DFT results

When a single O₂ molecule in an interstitial position in low-density (4.75 g/cm³) amorphous InGaZnO₄ (site bordering a void, geometry at charge 0: spin-triplet O₂, both O atoms without metal bonds) is calculated with HSE (remark: a learned potential made the glass; not checked against measurements, and a related check on crystals missed; one site in one model), the E_c − ε(0/-1) is 0.36 eV.

We ran B3LYP-D4/C-PCM on the second transition state in the aqueous cleavage of the Si-N bond of Si(NHSiH3)2(OH)-NHSiH3 (a cluster model of silicon nitride) by OH⁻ with N(CH3)4⁺ (3 further explicit waters, etchant at 1 mol/L, its parts already together, associative path; at this point: H transfer) and found that its Si-N bond distance (bond to the leaving group) is 1.951 Å and its magnitude of the imaginary frequency ν‡ is 1069 cm⁻¹.

When an In atom (bonded to 6 O; 2.71 Å from the defect) at interstitial H (charge +1; as a hydroxyl; nearest metals Zn at 2.4 Å, Zn at 2.5 Å, Ga at 2.6 Å, In at 2.7 Å and In at 2.8 Å) in In-Ga-Zn oxide (amorphous, 4:2:3 metal atomic ratio) is calculated with LAK on r2SCAN geometries (remark: such values missed their lab check, which had only other elements; a learned potential made the glass), the ¹¹⁵In nuclear quadrupole coupling constant (C_Q) is 238 MHz.

We ran rev-vdW-DF2 on Pd in place of one Ru atom in the top plane of the Ru(0001) surface and found that its z(Pd) − z(top atoms of clean surface) is 0.18 Å, its displacement Δr of Pd from its nominal lattice site is 0.18 Å, its distance between Pd and the closest Ru atom is 2.73 Å, its atoms-in-molecules (AIM) charge of palladium is -0.29 e and its maximum relaxation distance of any host atom is 0.05 Å.

When gaseous NiCl2(NH3)⁺ (cation of: amminedichloronickel) is calculated with ωB97M-V//ωB97X-D3(BJ) (remark: a ground state's spin is unsure; spin-contaminated), the lowest-energy spin multiplicity is 2.

We ran r2SCAN+rVV10 with HSE06 band edges on the Ru interstitial (Ruᵢ) in In₄AsP₃ (P4̄3m, #215) (ordered alloy, elemental reference states for all atomic chemical potentials) (remark: a lower state may be missing; not checked against measurements) and found that its formation energy with the Fermi level at midgap is 2.90 eV and its most stable charge state with the Fermi level at midgap is 1 e.

When a Sc substitutional on Hf (Sc_Hf) in tetragonal HfO₂ is calculated with DD-RSH-CAM, the r_min(Sc–O), charge state q = +1 is 2.00 Å, the scandium displacement from the lattice site in the +1 charge state is 0.30 Å, the r_min(Sc–O), charge state q = -1 is 2.08 Å and the scandium displacement from the lattice site in the -1 charge state is 0.01 Å.

We ran ωB97M-V//ωB97X-D3(BJ) on gaseous CuF2 (name: copper difluoride) (remark: a ground state's spin is unsure) and found that its energy change on structural relaxation of the cation after vertical ionization is -0.03 eV.

We ran HSE on CuMg₂ (Fddd, #70) (a < b < c) (remark: not checked against measurements) and found that its Fermi surface area (both spin channels included) is 21.9 Å⁻², its Fermi velocity averaged over the Fermi surface is 10.9 ×10⁵ m/s and its Fermi-level DOS per atom is 0.240 states/(eV atom).

When gaseous Ni(CO)2(SMe2)⁺ (doublet, cation of: dicarbonyl(dimethyl sulfide)nickel) is calculated with ωB97X-D3(BJ), the net atomic charge of nickel in the Hirshfeld scheme is 0.17 e, the minimum Hirshfeld charge on a single CO ligand is 0.19 e, the highest net charge on an individual carbonyl ligand from Hirshfeld population analysis is 0.21 e, the Hirshfeld charge on the dimethyl sulfide ligand is 0.43 e, the Hirshfeld atomic spin population of nickel is 0.90 and the lowest Hirshfeld spin population among the carbonyl ligands is 0.02.

When HCl adsorbed on α-cristobalite SiO₂(101) with 4.9 Cl per nm² (0.61 intact molecules per nm²) is calculated with CCSD(T)-corrected RPA+rSE//r2SCAN+rVV10 (remark: not checked against measurements), the electronic adsorption energy ΔE_ads, exothermic negative is -0.17 eV.

We ran detailed balance with unit sticking on rev-vdW-DF2 on CF₂O/Rh(111) (remark: this method missed its lab check on binding energies) and found that its log10 k_des(200 °C) in s⁻¹ is 11.4, its log10 k_des(300 °C) in s⁻¹ is 12.4 and its log10 k_des(400 °C) in s⁻¹ is 13.0.

We ran rev-vdW-DF2 on N2 adsorbed on Mo(111) and found that its smallest bond length between N of the adsorbate and Mo of the surface is 2.15 Å and its d(N–N) in the adsorbate is 1.40 Å.

When the C-N pair (interstitial C and interstitial N) in CuAl2 (I4/mcm) (θ phase structure, 96-site supercell) is calculated with r²SCAN, the distance between the carbon and nitrogen atoms in the most energetically favorable arrangement found is 3.47 Å.

When Ir(111) with adsorbed WCl₆ and no other surface species or termination layer (0.98 intact molecules per nm²) is calculated with r2SCAN+rVV10 (remark: this method missed its lab check; at best metastable, as a reacted form is lower in r2SCAN+rVV10), the electronic adsorption energy ΔE_ads, exothermic negative is -3.13 eV.

We ran ωB97M-V/SMD//B3LYP-D4 on the fourth transition state in the aqueous cleavage of the Si-Si bond of SiF-Si under the dimer of a nine-atom cage cut from Si(100) and capped with H (a cluster model of silicon) by HF2⁻ (3 further explicit waters, etchant at 1 mol/L, associative path; at this point: 2 H transfers) and found that its IAO partial charge of the central Si is 1.24 e and its IAO atomic charge on the departing Si atom is -0.26 e.

When EtNH2 adsorbed on bare α-Al2O3(0001) (coverage 0.73 per nm², intact) is calculated with r2SCAN+rVV10, the electronic adsorption energy ΔE_ads, exothermic negative is -2.15 eV.

When the etch step (*Si)GeCl3 + HCl(g) → *SiH + GeCl4(g) (HCl breaking the last Ge-Si back bond) on Si(111) surface with each topmost Si atom bonded to one H atom (lateral cell size: 1.15 nm²) is calculated with r2SCAN+rVV10, the Ge-Cl distance at the transition state (a bond that the reaction forms) is 2.56 Å, the Si-H distance at the transition state (a bond that the reaction forms) is 1.82 Å, the chlorine–hydrogen separation in the transition state for the bond that breaks is 1.78 Å, the germanium–silicon separation in the transition state for the bond that breaks is 2.87 Å and the lower limit of the transition-state imaginary vibrational frequency is 937 cm⁻¹.

When Ni on Ge's site in α-GeSe (Pnma) is calculated with HSE (remark: this method missed its lab check on levels), the PL band width W(300 K) for electron capture by the 0 state is 0.25 eV.

When wurtzite GaN with Sc on 33.3% of the cation sites ((0001) film at +3% biaxial strain, one quasi-random Ga32Sc16N48 cell) is calculated with r2SCAN+rVV10, the cell volume normalized per cation site is 25.05 Å3, the c/a axial ratio is 1.474, the average internal parameter u is 0.4025 and the average in-plane stress (positive = tensile, negative = compressive) is 7.9 GPa.

When Bi₂GaLa (P6/mmm, #191) (r²SCAN geometry) is calculated with r2SCAN with spin–orbit coupling (remark: without dispersion, so weakly bound layers or chains may lie too far apart), the product of bulk resistivity and electron mean free path for current along a, with constant mean free path is 77.8 ×10⁻¹⁶ Ω m², the (ρ₀λ)_c, constant mean free path is 27.1 ×10⁻¹⁶ Ω m² and the ρ·λ (constant-MFP model, with ρ taken as 3/Tr σ) is 47.9 ×10⁻¹⁶ Ω m².

When one Ne atom in amorphous Si₃₆N₂₂C₂₈H₅₄ (SiCN:H, [H] = 39 at.%) (guest in the most stable position of one cell, its centre 2.33 Å from the nearest atom of the empty glass, nearest guest–host pair Ne–H at 2.34 Å) is calculated with rev-vdW-DF2 on r2SCAN+rVV10 geometries (remark: not checked against measurements; the glass is a bond-switching model), the energy of solution from the gas phase (negative if energetically favourable) is -0.08 eV.

When the metal atom (of those within 4 Å) whose 1s level changes most at interstitial H (charge +1) in In-Ga-Zn oxide (amorphous, 2:1:1 metal atomic ratio) is calculated with HSE06 ΔSCF on r2SCAN geometries (remark: not checked against measurements; a learned potential made the glass; some sites aren't minima in HSE06; some sites include a lasting rearrangement of the glass), the 1-standard-deviation spread of the Zn 2p XPS chemical shift over the 6 sites at which that atom is zinc is 0.23 eV.

When the gas-phase dissociative ionization e⁻ + GeH2(NHMe2) → GeH2⁺ (as loosely held pieces) + HNMe2 + 2 e⁻ is calculated with PBE0-D3(BJ)//ωB97X-D3(BJ) (remark: not checked against measurements), the 0 K thermochemical threshold energy is 10.05 eV.

We ran optB86b-vdW on a bilayer of WSSe (S-W-Se from the bottom) on MoSe2 in AbA AcA stacking (registry given bottom first, anions in caps, strained to a shared lattice constant a) (remark: not checked against measurements; sensitive to the choice of valence shells) and found that its ΔE relative to AbA BaB stacking is 70.59 meV per unit cell and its interlayer distance between facing atomic planes is 3.682 Å.

When an oxygen vacancy near the a-Al₂O₃/β-Ga₂O₃(2̄01) interface (6.0 Å into the β-Ga2O3 from interface 1, total charge +1, reaction: H in the O vacancy → the vacancy + H on a nearby anion) is calculated with HISS (remark: one path at one site in one model; not checked against measurements), the E_a,fwd is 2.09 eV, the E_a,rev is 0.79 eV and the total-energy change from initial to final state is 1.30 eV.

When an O atom (bonded to H and C) of gaseous 2-dimethylaminoethanol (Hdmae) (isolated molecule) is calculated with HSE06 ΔSCF on r2SCAN+rVV10 geometries, the binding energy E_b of the oxygen 1s level with respect to the vacuum level on a scale anchored to one measured peak is 538.11 eV and the O 1s core-level shift with respect to O bound to 2 H atoms in gaseous H₂O is -1.79 eV.

We ran PBE0-D3(BJ)/SMD//B3LYP-D4 on the aqueous cleavage of the Si-N bond of Si(NH2)2F-NHSiH3 (a cluster model of silicon nitride) by HF (2 further explicit waters, etchant at 1 mol/L, associative path) (remark: this method missed its lab check; probably overstates the barrier, as another protonated group would leave first; ωB97M-V's Si-N barriers are far below those from measured etch rates) and found that its free energy of activation ΔG_act (25 °C, max. rise from reactants or any prior minimum) is 57.2 kJ mol⁻¹ and its log₁₀(k_TST/s⁻¹) per bond (25 °C, [etchant] = 1 M) is 2.8.

We ran scalar-relativistic LDA on the aluminum–cadmium neutral-atom pair in isolation (b = 0 trajectory on the lowest electronic state found, as a function of relative translational energy) (remark: not checked against measurements) and found that its apsis of the collision at 1 eV is 2.024 Å, its apsis of the collision at 3 eV is 1.840 Å, its apsis of the collision at 10 eV is 1.562 Å, its apsis of the collision at 30 eV is 1.285 Å, its apsis of the collision at 100 eV is 1.007 Å and its apsis of the collision at 300 eV is 0.772 Å.

When the reaction [C2H4S2]H* + MoO2Cl2 → [C2H4S2]MoO2Cl* + HCl at a full inhibitor layer of 1,2-ethanedithiol (bound by ethanedithiol + NH2* → C2H5S2* + NH3; 3.4 per nm²), less one molecule per cell, on a-Si₃N₄ with 4.3 NH₂/nm² and 4.3 NH/nm² (A = 1.16 nm², P = 10 Pa) is calculated with transition-state theory on ωB97M-V//r2SCAN+rVV10 (remark: not checked against measurements; its edge-sharing tetrahedra may be unusually reactive; one patch of a glass that a learned potential made; the reference layer relaxed to a lower form; the slab has a lower form; with estimated vibrations), the Arrhenius activation energy of the reaction from the adsorbed state at 400 °C is 1.22 eV, the log k (base 10, k in s⁻¹) for the surface reaction from the adsorbed state at 400 °C is 5.2, the log10 of the reverse rate constant in s⁻¹ at 400 °C is 10.1 and the log10 of the reactive uptake coefficient at 400 °C is -6.6.

We ran LAK on r2SCAN geometries on an O atom (bonded to 3 Ga; 3.01 Å from the defect) at an O vacancy holding two H (charge +2; as one H on metal and a hydroxyl; the missing O was bonded to 2 Ga and 2 Zn; nearest metals Ga at 1.8 Å, Zn at 2.2 Å, Ga at 2.3 Å, Zn at 2.5 Å and Ga at 3.2 Å) in amorphous gallium zinc oxide with an atomic Ga:Zn ratio of 5:1 (remark: such values missed their lab check; a learned potential made the glass) and found that its ¹⁷O NMR quadrupolar coupling parameter C_Q is 5.60 MHz.

When substitutional Zr on the Ta site in amorphous TaN (arithmetic mean over sites) is calculated with PBEsol on r2SCAN geometries (remark: not checked against measurements; a learned potential made the glass; some hops don't start from their lowest state; sites were chosen for an easy hop of the host's atom), the vacancy-mediated migration barrier into an adjacent Ta vacancy is 0.96 eV.